Calculated properties

GaAg2Li in Fm-3m, no. 225, neutral Ga monovacancy (V_{Ga}), 32-atom cell by PBEsol -> average nearest-neighbor outward relaxation at the defect site -0.076 Å, maximum change in position of a host atom 0.076 Å
BaHfCCl in R3m, neutral Cl vacancy, 28-atom cell by PBE -> average nearest-neighbor outward relaxation at the defect site -0.039 Å, maximum change in position of a host atom 0.039 Å
Ge5Si7 in P3m1, no. 156, neutral Ge antisite on the Si site (Ge_{Si}) (site 1 of 7), 36-atom cell by PBEsol -> average nearest-neighbor outward relaxation at the defect site 0.040 Å, maximum change in position of a host atom 0.043 Å
SnHfS2Se2 in P3m1, no. 156, neutral Sn antisite on the Se site (Sn_{Se}) (next to 3 Sn), 24-atom cell by PBE+D3(BJ) -> average nearest-neighbor outward relaxation at the defect site 0.103 Å, maximum change in position of a host atom 0.664 Å
InGaSb2 in Cm, neutral Sb-on-In antisite, 36-atom cell by PBEsol -> average nearest-neighbor outward relaxation at the defect site 0.021 Å, maximum change in position of a host atom 0.078 Å
L12 InLa3, neutral In monovacancy (V_{In}), 32-atom cell by r2SCAN -> average nearest-neighbor outward relaxation at the defect site 0.055 Å, maximum change in position of a host atom 0.055 Å
MoW3S4Te4 in Pm, no. 6, neutral S monovacancy (V_{S}) (site 4 of 4), 24-atom cell by r2SCAN+D3(BJ) -> average nearest-neighbor outward relaxation at the defect site 0.125 Å, maximum change in position of a host atom 0.188 Å
Al3GaO6 in R3, no. 146, neutral O monovacancy (V_{O}) (site 1 of 2), 40-atom cell by PBE -> average nearest-neighbor outward relaxation at the defect site -0.067 Å, maximum change in position of a host atom 0.545 Å
Co9S8 in I4/mmm, no. 139, neutral Co antisite on the S site (Co_{S}) (4-fold site), 34-atom cell by PBE -> average nearest-neighbor outward relaxation at the defect site 0.091 Å, maximum change in position of a host atom 0.091 Å
WNbSi4 in Cmmm, no. 65, neutral Nb monovacancy (V_{Nb}), 36-atom cell by PBEsol -> average nearest-neighbor outward relaxation at the defect site -0.078 Å, maximum change in position of a host atom 0.131 Å
Mo3TaSe8 in P-6m2, no. 187, neutral Se antisite on the Mo site (Se_{Mo}) (site 2 of 2), 36-atom cell by PBE+D3(BJ) -> average nearest-neighbor outward relaxation at the defect site 0.147 Å, maximum change in position of a host atom 0.203 Å
C15 V2Zr in Fd-3m, no. 227, neutral vanadium monovacancy (v_{V}), 24-atom cell by r2SCAN -> average nearest-neighbor outward relaxation at the defect site -0.118 Å, maximum change in position of a host atom 0.146 Å
CuLa3GeSe7 in P63, no. 173, neutral Cu antisite on the Se site (Cu_{Se}) (site 1 of 3), 24-atom cell by PBE -> average nearest-neighbor outward relaxation at the defect site -0.492 Å, maximum change in position of a host atom 0.492 Å
TaScO4 in I41md, no. 109, neutral Ta monovacancy (V_{Ta}), 36-atom cell by PBE -> average nearest-neighbor outward relaxation at the defect site 0.246 Å, maximum change in position of a host atom 0.658 Å
Al2CoO4 spinel, neutral Co antisite on the Al site (Co_{Al}), 28-atom cell by PBEsol -> average nearest-neighbor outward relaxation at the defect site 0.016 Å, maximum change in position of a host atom 0.017 Å
Mo3WZrHf in R3m, no. 160, neutral W antisite on the Mo site (W_{Mo}), 24-atom cell by PBEsol -> average nearest-neighbor outward relaxation at the defect site 0.006 Å, maximum change in position of a host atom 0.007 Å
Ni2HfSrSb2 in R3m, no. 160, neutral Ni antisite on the Hf site (Ni_{Hf}), 24-atom cell by PBEsol -> average nearest-neighbor outward relaxation at the defect site -0.237 Å, maximum change in position of a host atom 0.964 Å
ZrTiN2 in R-3m, neutral Zr-on-Ti antisite, 28-atom cell by PBE -> average nearest-neighbor outward relaxation at the defect site 0.052 Å, maximum change in position of a host atom 0.053 Å
ilmenite TiNiO3 in R-3, no. 148, neutral Ti monovacancy (V_{Ti}), 40-atom cell by PBEsol (remark: not the ground state) -> average nearest-neighbor outward relaxation at the defect site 0.184 Å, maximum change in position of a host atom 0.247 Å
CuMgP in Pnma, no. 62, neutral P monovacancy (V_{P}), 24-atom cell by PBEsol -> average nearest-neighbor outward relaxation at the defect site -0.042 Å, maximum change in position of a host atom 0.212 Å
ZrHfS2Te2 in Pm, no. 6, neutral Zr monovacancy (V_{Zr}), 24-atom cell by r2SCAN+D3(BJ) -> average nearest-neighbor outward relaxation at the defect site 0.052 Å, maximum change in position of a host atom 0.188 Å
Zn3Hg2S5 in Cm, no. 8, neutral Hg antisite on the Zn site (Hg_{Zn}) (site 2 of 3), 30-atom cell by PBEsol -> average nearest-neighbor outward relaxation at the defect site 0.168 Å, maximum change in position of a host atom 0.174 Å
HgCd3Se4 in P-43m, no. 215, neutral Cd antisite on the Hg site (Cd_{Hg}), 32-atom cell by PBEsol -> average nearest-neighbor outward relaxation at the defect site -0.019 Å, maximum change in position of a host atom 0.019 Å
MnPt in P4/mmm, no. 123, neutral Mn monovacancy (V_{Mn}), 32-atom cell by PBE -> average nearest-neighbor outward relaxation at the defect site -0.024 Å, maximum change in position of a host atom 0.049 Å
In3GaP4 in R3m, neutral Ga vacancy, 32-atom cell by PBEsol -> average nearest-neighbor outward relaxation at the defect site -0.119 Å, maximum change in position of a host atom 0.544 Å
GeSi5N8 in I-4, neutral N vacancy (next to 3 Si), 28-atom cell by PBEsol -> average nearest-neighbor outward relaxation at the defect site -0.060 Å, maximum change in position of a host atom 0.188 Å
WO3 in Pm-3m, no. 221, neutral O monovacancy (V_{O}), 32-atom cell by PBEsol -> average nearest-neighbor outward relaxation at the defect site 0.106 Å, maximum change in position of a host atom 0.106 Å
Al3GaP4 in P1, no. 1, neutral P monovacancy (V_{P}) (site 2 of 4), 32-atom cell by r2SCAN -> average nearest-neighbor outward relaxation at the defect site -0.189 Å, maximum change in position of a host atom 0.261 Å
ZnCd4Se4Te in Cm, no. 8, neutral Se monovacancy (V_{Se}) (site 3 of 4), 30-atom cell by PBE -> average nearest-neighbor outward relaxation at the defect site -0.301 Å, maximum change in position of a host atom 0.670 Å
GeSi2N4 in Cc, no. 9, neutral N monovacancy (V_{N}) (site 2 of 4), 28-atom cell by PBEsol -> average nearest-neighbor outward relaxation at the defect site -0.116 Å, maximum change in position of a host atom 0.272 Å
SnSi3 in R-3m, no. 166, neutral Si monovacancy (V_{Si}) (next to 3 Si and 1 Sn), 32-atom cell by r2SCAN (remark: doubtful: a label or description may not fit the structure that was computed) -> average nearest-neighbor outward relaxation at the defect site -0.521 Å, maximum change in position of a host atom 2.301 Å
TiK2F6 in P-3m1, no. 164, neutral K monovacancy (V_{K}), 27-atom cell by PBEsol -> average nearest-neighbor outward relaxation at the defect site 0.062 Å, maximum change in position of a host atom 0.198 Å